DFT results

compound  space group  case  functional  remark  result
LiScS2 (10-11) surface  R-3m  terminated by half a plane of Li over S, from the bulk band edges  r²SCAN  -  electron affinity 3.8 eV
Ca2BiPtO6 (111) surface  P21/c  terminated by O over 3 O  r²SCAN  -  outward displacement of the outermost O atoms relative to the slab centre -0.34 Å
C16H14CuO6  P21/c  -  HSE06  -  calculated band gap energy Eg of the free-standing monolayer 3.51 eV
SrLaZn10  Pmmm  (011) surface, ending in half a plane of Zn over 4 Zn  r²SCAN  -  electron work function 4.2 eV
CsBiGeS4  P21/c  (100) surface, ending in BiS2 over S  r2SCAN+rVV10  -  mean of the two principal surface stresses (tension positive) -0.1 N/m
ordered Hf0.875Ti0.125O2  P1  O_{i} defect  HSE06  further charges may be stable  charge-state transition level (+1/0) referenced to the VBM 1.17 eV; donor ionization energy (+1/0) 3.58 eV; charge-state transition level (0/-2) referenced to the VBM 2.04 eV; charge-state transition level (0/-2) under the CBM 2.70 eV
wurtzite zinc monoxide  -  nearest-neighbor Na_{Zn}–Mg_{Zn} pair  HSE06  shallow levels aren't counted  lowest stable charge state -1 e
monticellite (calcium magnesium orthosilicate)  -  (010) facet, terminated by half a plane of Mg over O  r²SCAN  -  mean E_surf 1.55 J/m²; energy of filled surface states above the top of the valence band 0.63 eV; lowest empty surface level below the bottom of the conduction band 1.74 eV; mean direction-averaged surface stress (tensile positive) 0.2 N/m
Sr2Ca2SbAsO (100) surface  I4mm  terminated by Sr2Ca2SbAsO over Sr2Ca2SbAsO  r2SCAN+rVV10  -  E_surf 1.1 J/m²
B0.967Ir0.033As  F-43m  configurationally random alloy  r²SCAN  -  volume per atom 14 Å³/atom
α-zirconium diantimonide (010) surface  -  terminated by Sb over Sb and 2 Zr  r²SCAN  -  electron work function 4.4 eV
LaRuSi3  I4mm  (100) surface, ending in LaRuSi3 over LaRuSi3  r²SCAN  -  outward displacement of the outermost La atoms relative to the slab centre -0.10 Å; outward displacement of the outermost Ru atoms relative to the slab centre -0.04 Å; outward displacement of the outermost Si atoms relative to the slab centre -0.06 Å
ordered CdSiAs0.5P1.5 (001) surface  C2  terminated by half a plane of As over Cd  r²SCAN  -  energy of filled surface states above the top of the valence band 0.14 eV; lowest empty surface level below the bottom of the conduction band 0.27 eV; mean of the two principal surface stresses (tension positive) 2.5 N/m
MgF2  Pbcn  (010) surface, ending in 2 F over Mg  r²SCAN  -  E_surf 0.9 J/m²
zinc-blende indium monophosphide  F-43m  Ru_{In} defect  r2SCAN+rVV10 with HSE06 band edges  -  charge-state transition level (+1/0) referenced to the VBM 0.79 eV; donor ionization energy (+1/0) 0.63 eV; acceptor ionization energy (0/-1) 1.28 eV; charge-state transition level (0/-1) under the CBM 0.14 eV
NaRhZrO4  Imma  interstitial Zr  HSE06  -  charge-state transition level (+4/+3) referenced to the VBM 1.41 eV; charge-state transition level (+4/+3) under the CBM 1.67 eV; charge-state transition level (+3/+2) referenced to the VBM 1.75 eV; charge-state transition level (+3/+2) under the CBM 1.33 eV
Na3AlH6  Fm-3m  (100) surface, ending in H over 2 Na, from the bulk band edges  r²SCAN  -  electron affinity 1.6 eV
Cd0.875Pb0.125S  P63mc  random alloy  r2SCAN+rVV10  The cell didn't keep the structure that is given, since its atoms moved up to 1.0 Å from their sites, so its values are those of a distorted form  E_form -0.7 eV atom⁻¹
zinc-blende gallium monophosphide  F-43m  P_{Ga} defect  r2SCAN with HSE06 band edges  -  number of unpaired spins in charge state +2 0.00; number of unpaired spins in charge state +1 1; number of unpaired spins in charge state 0 0.00; number of unpaired spins in charge state -1 1
β-lithium orthophosphate  Pmn21  Cu_{Li} defect, Wyckoff site 2a, x = 0, y = 0.16, z = 0  r2SCAN with HSE06 band edges  further charges may be stable  E_ZPL (electron capture, initial charge +1) 5.43 eV; reorganization energy for electron capture by the q = +1 defect 1.04 eV; avg. phonon energy (e⁻ capture at q = +1) 87 meV; lower bound on the HR factor for electron capture at charge +1 12.0; classical NMP barrier (e⁻ capture, initial charge state +1) 4.62 eV; luminescence peak if a centre of charge +1 captures an electron radiatively 4.39 eV
(Ga0.375Al0.625)2O3  C2/m  configurationally random alloy  r²SCAN  -  mixing enthalpy 5.3 meV/atom; regular-solution interaction parameter 0.057 eV per shared site; ρ 4.55 g/cm³; V/V_Vegard − 1 0.0 %
yttrium cyanamide  R-3c  Li_{i} defect, chemical potentials set by the host's decomposition products  r2SCAN with HSE06 band edges  further charges may be stable  formation energy at the VBM for charge state +1 -2.51 eV
monoclinic hafnium(IV) oxide  P21/c  nearest-neighbor N_{i}–H_{i} pair  PBE0  H_i–N_i(-2) can rearrange into a lower defect; the host may rearrange around H_i–N_i(-2); H_i–N_i can rearrange into a lower defect; N_i(-3) can rearrange into a lower defect; the host may rearrange around N_i(-3); N_i can rearrange into a lower defect  binding energy of the complex for (H_{i}–N_{i})^-2 from H_{i}^+1 + N_{i}^-3 (positive means attraction) 1.89 eV
hexagonal-diamond germanium  -  H_{i} defect, under the most favorable growth conditions for the defect  r2SCAN with HSE06 band edges  further charges may be stable  formation energy at the VBM for charge state +1 2.17 eV; formation energy at the VBM for charge state -1 2.33 eV